Simulation summary

When ordered Mg0.75Zn0.25O [P-43m, #215] is calculated with PBE0, the calculated lowest direct bandgap is 5.152 eV.

When Hf2TiO6 (hafnium titanium oxide) [C2/m, #12] is calculated with DFT-r2SCAN, the density ρ is 6.821 g/cm³, the average nearest-neighbor distance is 1.973 Å, the lattice parameter along the a axis is 6.142 Å, the lattice parameter b is 8.654 Å, the c is 5.391 Å and the conventional unit-cell parameter β is 121.7 degrees.

When In4BAs5 [R3m, #160] is calculated with HISS, the calculated Eg is 0.00 eV.

When ZnAg6Al intermetallic [P-6m2, #187] is calculated with DFT-r2SCAN, the cell volume per atom is 16.5 Å³/atom.

We ran HSE03 on PtRh2Cd [Cmmm] and found that its DOS near EF (about ±0.2 eV) is 0.690 states/eV per atom and its Fermi velocity averaged over the Fermi surface is 5.402 10⁵ m/s.

When ordered Sr0.2Ca0.8S [C2/m, #12] is calculated with DFT-HSE06, the calculated Eg is 3.42 eV.

When Hf2Pd3Ag [P4mm] (-0.5% uniaxial strain along [001]) is calculated with DFT-PBEsol, the cell volume per atom is 16.8 Å³/atom.

When Zr4CB3 [P2/m] is calculated with MACE-MPA-0 (machine-learned potential), the incompressibility is 154 GPa.

When AgBiF4 (silver bismuth fluoride) [I41/amd, #141] (+2.4% equibiaxial strain in (001)) is calculated with CAM-B3LYP, the lowest zone-center optical phonon frequency (negative if imaginary) is -55.76 cm^-1.

We ran SevenNet-l3i5 (machine-learned potential) on ZnHfN2 (zinc hafnium nitride) [R-3m, #166] (remark: without LO-TO splitting) and found that its highest phonon wavenumber at q = 0 (without LO–TO splitting) is 624 cm^-1.

We ran r2SCAN+rVV10 on LaAu3Cu2 intermetallic [P6/mmm, #191] and found that its DOS near EF (about ±0.2 eV) is 0.645 states/eV per atom.

We ran DFT-HSE06 on WIrTiAl intermetallic [F-43m, #216] and found that its calculated Eg is 0.00 eV.

When NaBaAgVSe4 [I-4, #82] is calculated with DFT-PBEsol (remark: without LO-TO splitting), the highest phonon wavenumber at q = 0 (without LO–TO splitting) is 324 cm^-1.

When Ag2GeSeTe2 [Cmc21, #36] is calculated with PET-MAD-S 1.6 (machine-learned potential), the cell volume per atom is 29.4 Å³/atom.

When CaMg2Sb2 (calcium magnesium antimonide) [P-3m1, #164] (+3% equibiaxial strain in (0001)) is calculated with HSE06@PBE, the calculated lowest direct bandgap is 1.367 eV.

When Li5AuO2Te [P4/mmm, #123] is calculated with TASK (remark: doubtful), the hole effective mass (harmonic mean over directions) is 0.514 m_e.

We ran optB88-vdW on RuGeSi [P-62m, #189] and found that its ΔEf is 0.12 eV/atom.

We ran DD-r2SCANH on InGaP2 [P3m1] (at 0.5 GPa) and found that its calculated Eg is 1.51 eV. In experiments on Ga0.5In0.5P (alloy, F-43m) at ambient pressure, the band gap is 1.85 eV (direct).

When NaTaOCl4 [C2, #5] (-0.8% equibiaxial strain in (100)) is calculated with HSE06+D3(BJ), the cell volume per atom is 21.7 Å³/atom.

We ran DFT-PBEsol on ordered Al0.8Ga0.2As [Imm2, #44] and found that its incompressibility is 72 GPa.

We ran DFT-r2SCAN on Ga7As4Sb3 [R3m] (at 2 GPa) (remark: without LO-TO splitting) and found that its highest phonon wavenumber at q = 0 (without LO–TO splitting) is 272 cm^-1.

When Ti3NbAl2 intermetallic [P-3m1, #164] is calculated with DFT-PBEsol, the cell volume per atom is 16.2 Å³/atom.

We ran DFT-r2SCAN on ordered MgSe0.5Te0.5 [P4/mmm, #123] and found that its ΔEf is -1.16 eV/atom.

We ran HISS on cubic Laves phase ZrCo2 (+1.6% [001] uniaxial strain) and found that its calculated Eg is 0.00 eV.

We ran SevenNet-0 (machine-learned potential) on Mg3ZnGa2Al3 intermetallic [P-62m, #189] and found that its incompressibility is 60 GPa.

We ran rVV10 on As4Te3SeCl4 [P1, #1] and found that its average distance from Te to its 3 nearest neighbors is 2.793 Å.

We ran DFT-HSE06 on BaPt3 intermetallic [R-3m, #166] (-4.5% [11-20] uniaxial strain) and found that its lowest zone-center optical phonon frequency (negative if imaginary) is 28.21 cm^-1.

We ran Stillinger-Weber (force field) on Cd8S6TeSe [Pm, #6] and found that its lowest zone-center optical phonon frequency (negative if imaginary) is 78.59 cm^-1.

When Sn5SSe3Te [R3m, #160] (+0.75% [0001] uniaxial strain) is calculated with DFT (LDA), the E_strain is 0.166 meV per atom and the tension-positive uniaxial stress is 0.247 GPa.

We ran SOGGA on YInS2 (yttrium indium sulfide) [R-3m, #166] and found that its incompressibility is 49 GPa.

When ordered Ga0.2Al0.8P [I-4m2, #119] is calculated with DFT (LDA), the hole effective mass (harmonic mean over directions) is 0.314 m_e.

When CaAlNi4 intermetallic [F-43m, #216] (same cell size and shape as CaMgNi4) is calculated with DFT-r2SCAN (remark: without LO-TO splitting), the highest phonon wavenumber at q = 0 (without LO–TO splitting) is 297 cm^-1.